First-principles data

With scalar-relativistic CCSD(T), we obtain for a neutral Ga atom interacting with a neutral Ta atom in vacuum (state: lowest found, energy reference: free atoms) (remark: not checked against measurements; lacks spin-orbit coupling, which matters here; less sure, as one determinant describes the pair poorly) an interaction energy at a separation of 1.8 Å of 4.024 eV. With ωB97M-V//ωB97X-D3(BJ), we obtain for the gas-phase dissociative ionization e⁻ + CoO2 → CoO + O⁺ + 2 e⁻ (remark: not checked against measurements; a ground state's spin is unsure; spin-contaminated) a thermochemical threshold E_th(0 K) of 17.11 eV. Calculations on As on Ti's site in tetragonal BaTiO3 (space group P4mm) with DD-RSH-CAM (remark: the perfect host is probably unstable at 0 K; this method missed its lab check) yield a highest stable charge state of 1 e and a minimum stable charge q_min of -1 e. With r²SCAN ΔSCF, we obtain for an O atom (bonded to 3 Hf at 1.98 to 2.31 Å; 4.9 Å from the defect's centre; 4.4 Å into the amorphous HfO2 from the electrode's outer plane) at an O vacancy (4.2 Å into the amorphous HfO2 from the electrode's outer plane) in a stack of TiN(001)/a-HfO2/TiN(001) MIM structure with 5.2 added oxygen atoms per nm² (remark: atoms' shifts narrowly missed their lab check; one small model of the interface; the stack has a lower, rebuilt form; includes a wider rearrangement of the stack) an E_B(O 1s, with defect) − E_B(O 1s, same atom without defect) of 0.72 eV. With r2SCAN meta-GGA, we obtain for an O atom (bonded to 1 In, 1 Ga and 1 Zn; 2.74 Å from the defect) at interstitial H (charge +1; as a hydroxyl; nearest metals Zn at 2.5 Å, Ga at 2.5 Å, In at 2.6 Å, Ga at 2.7 Å and In at 2.8 Å) in amorphous mixed oxide of indium, gallium and zinc in the atomic proportions 2:1:1 (remark: not checked against measurements; a learned potential made the glass; without the cell's charged background, about 0.2 eV higher per unit of positive charge; with the core hole its sign may differ) an O 1s binding energy shift in the initial-state approximation, relative to the O mean in the pristine film of 0.17 eV and an initial-state chemical shift of the O 1s XPS binding energy from the same atom's defect-free value of 0.03 eV. Calculations on gaseous YCl3(OH2)⁻ (doublet, anion of: aquatrichloroyttrium) with ωB97X-D3(BJ) yield a shortest central atom–ligand distance d(Y–Cl) of 2.511 Å, a longest Y(center)–Cl(ligand) distance of 2.570 Å, an Y-O internuclear distance of 2.512 Å, a smallest Cl–Y–Cl valence angle of 105 °, a widest angle at yttrium between two Y–Cl bonds of 122 ° and a smallest angle between Y–Cl and Y–O bonds at the same Y atom of 74 °. With HSE06 on r²SCAN geometries, we obtain for an O atom (neighbours Ga at 1.86 Å (which has 4 O), Ga at 1.91 Å (3 O), In at 2.07 Å (5 O); 2.64 Å from the defect) at an O vacancy holding one H (charge 0; as H on metal; the missing O was bonded to 3 In and 1 Ga; nearest metals Ga at 1.6 Å, In at 2.3 Å, In at 2.5 Å, In at 3.6 Å and Ga at 3.8 Å) in amorphous mixed oxide of indium, gallium and zinc in the atomic proportions 3:1:1 (remark: a learned potential made the glass; it may ionize in a larger cell; this form is never the stable one in HSE06) a site-projected s spin magnetisation (PAW sphere) of 0.015 electrons and a n_p↑ − n_p↓ within the atomic PAW sphere of 0.046 electrons. With ωB97M(2)//PBE0-D3(BJ), we obtain for the gas-phase reaction BHEt2 → BEt2 + H (remark: not checked against measurements) a BDE_298 of 434.0 kJ/mol. Calculations on bismuth on a zirconium site at an I2-type (0001) stacking fault in Zr (space group P63/mmc) with RPBE on r²SCAN geometries (remark: not checked against measurements) yield a ΔE_seg (site adjacent to the fault plane, nearest position, negative = segregation favored) of -0.399 eV. Calculations on the O-site N dopant in amorphous InGaZnO (In/Ga/Zn = 1/1/2) (O site originally coordinated by two Ga at 1.79 and 1.85 Å and one Zn at 1.94 Å) with DD-PBE0 (remark: a learned potential made the glass; not checked against measurements, and a related check on crystals missed; one site in one model) yield a (+1/-1) charge transition level below the CBM of 1.31 eV and a (+1/-1) charge transition level above the VBM of 2.19 eV. Calculations on the reaction NH3 → NH2* + H* (dissociative adsorption) on Mo(110), with half a layer of O in threefold hollows (2×1) (1.12 nm² cell) with transition-state theory on RPBE//r²SCAN+rVV10 (remark: r2SCAN+rVV10 missed its lab check on barriers) yield a log10 of the reaction rate per free site in s⁻¹ from the gas at 1 Torr and 300 °C of -2.3, a log10 of the reaction rate per free site in s⁻¹ from the gas at 1 Torr and 400 °C of -1.6, a lg(k/s⁻¹), adsorbed state → TS, at 100 °C of -0.3, a lg(k/s⁻¹), adsorbed state → TS, at 200 °C of 2.4, a lg(k/s⁻¹), adsorbed state → TS, at 300 °C of 4.2 and a lg(k/s⁻¹), adsorbed state → TS, at 400 °C of 5.4. Calculations on the breakup of free BCl3(AsH3)⁻ (a cluster of weakly interacting fragments) into the BCl3⁻ anion and neutral AsH3 with ωB97M-V//ωB97X-D3(BJ) (remark: not checked against measurements) yield a ΔE_diss(0 K) of 1.40 eV.